Calculated properties

Compound & Space group & Method & Formation energy [eV/atom] \\
\hline
Ba₂CuO₃ & #71 & DFT-r2SCAN & -2.1 \\